Simulation summary

Zr2GeSi3N8 (R3m) / PBEsol / electron band mass 0.22 m_e